copper mercury fluoride (CuHgF₅) (C2/m) by r²SCAN+D3(BJ) => maximum local spin moment 1.128 Bohr magnetons
Ba2LaRhO6 (Fm-3m), Cl substituting for O, 1 in 18 by PBEsol => maximum local spin moment 0.896 Bohr magnetons
double perovskite CoCa₂TeO₆ (0 1 0) surface, 5.6 Å thin film by r2SCAN => maximum local spin moment 2.625 Bohr magnetons
sodium aluminum nitride (NaAl₁₁N₁₂) (R3), distant pair by SOGGA (remark: doubtful: the cells may be in different spin or electronic states, so their differences needn't come from the stated change) => maximum local spin moment 0.036 Bohr magnetons
NaFeF3 (Pnma), (001) surface, 8.1 Å film by r2SCAN => maximum local spin moment 3.566 Bohr magnetons
rubidium lithium chromium bromide (Rb₂LiCrBr₆) (P-3m1) by HISS => maximum local spin moment 3.052 Bohr magnetons
La₃Sr₃Na₃OF₁₇ (P1) by r²SCAN+D4 => maximum local spin moment 0.903 Bohr magnetons
HfZrV2S8 (C2/m) by HSE06+D3(BJ) => maximum local spin moment 1.073 Bohr magnetons
Cs4IrSO3 (Cm) by HSEsol => maximum local spin moment 0.452 Bohr magnetons
CoFCl, 2D slab by WC => maximum local spin moment 2.491 Bohr magnetons
CoPd₃ intermetallic (I4/mmm), substitutional platinum on the palladium site (Pt(Pd)) (site 2 of 2), 1/24 substitution by MS1 => maximum local spin moment 2.314 Bohr magnetons
CoBr2 (P-3m1) by HSE06 => maximum local spin moment 2.651 Bohr magnetons [experiment: ordered moment = 2.86 μB (for Co, 4.2 K)]
strontium calcium silicide (Sr₅Ca₃Si₄) (Pm), neutral strontium vacancy (V(Sr)) (site 1 of 5), 24-atom simulation cell by r2SCAN (remark: doubtful: differences from other cells or methods may come from unequal k-meshes, smearings or other settings) => maximum local spin moment 0.392 Bohr magnetons
monoclinic wolframite-type CuWO4 (P2/c), (010) surface, 11.0 Å film by HSEsol (remark: not the ground state) => maximum local spin moment 0.804 Bohr magnetons
Y6CoBr10 (P-1) by HSE06 => maximum local spin moment 1.197 Bohr magnetons
CoCaTeO₅ (1 1 0) surface (C2/c), 10.1 Å thin film by HSE06 => maximum local spin moment 2.592 Bohr magnetons
α-PbO2-type manganous fluoride by r2SCAN => maximum local spin moment 4.391 Bohr magnetons [experiment: MnF2 (rutile, P42/mnm): ordered moment = 5 μB (for Mn)]
Zn₁₆CS₁₅ (P3m1) by LDA (remark: doubtful: the moment doesn't fit the electron count, so bands are partly filled on this k-mesh) => maximum local spin moment 0.221 Bohr magnetons
magnesium tin cobalt fluoride (MgSnCoF₆) (P312), (11-20) slab, 10.6 Å thin film by r²SCAN+rVV10 => maximum local spin moment 2.681 Bohr magnetons
chromium phosphorus tetrasulfide (C2/m), 2D slab, 2 ML by HSE06 => maximum local spin moment 2.844 Bohr magnetons
strontium hydride iodide, substitutional sulfur on the iodine site (S(I)) in a sheet, 1/8 substitution by PBEsol (remark: doubtful: two programs disagree under PBEsol) => maximum local spin moment 0.501 Bohr magnetons
nickel orthovanadate (Cmce), substitutional copper on the nickel site (Cu(Ni)) (site 2 of 2), 1/6 substitution by r2SCAN => maximum local spin moment 1.644 Bohr magnetons
iron tetranitride (1 1 0) surface (P-1), 7.1 Å thin film by HSEsol => maximum local spin moment 2.986 Bohr magnetons
chromous bromide (0 0 1) surface (P4₂/mnm), 7.5 Å thin film by PBEsol => maximum local spin moment 3.700 Bohr magnetons, MCA energy (positive for easy-axis anisotropy) 0.010 meV atom⁻¹, areal magnetocrystalline anisotropy energy density of the film (easy axis positive) 0.046 mJ/m², orbital moment of the most magnetic element 0.009 Bohr magnetons
rhenium chromium oxide (ReCr₂O₆) (P4₂/mnm), (0 0 1) slab, 9.0 Å thin film by PBEsol => maximum local spin moment 2.166 Bohr magnetons
uranium(V,VI) oxide (1 0 0) surface (Cmmm), 3.5 Å thin film by HSE12 => maximum local spin moment 0.853 Bohr magnetons
potassium nickel oxide (K₃NiO₂) (P4₂/mnm), (1 0 0) slab, 9.0 Å thin film by HSE06 => maximum local spin moment 0.936 Bohr magnetons
aluminum manganese tungsten oxide (Al₂MnWO₈) (Cmmm), (0 1 0) slab, 9.7 Å thin film by r²SCAN+rVV10 => maximum local spin moment 2.642 Bohr magnetons
barium titanium aluminum oxide (BaTi₂AlO₆) (Cm) by r2SCAN => maximum local spin moment 0.643 Bohr magnetons
chromium tin oxide (CrSnO₄) (I-4m2) by HSE06 => maximum local spin moment 1.956 Bohr magnetons
SrCuO6I (P312) by MGGAC => maximum local spin moment 1.036 Bohr magnetons
cesium sodium titanium chloride (Cs₂NaTiCl₆) (Fm-3m), (1 1 0) slab, 14.6 Å thin film by r2SCAN => maximum local spin moment 0.879 Bohr magnetons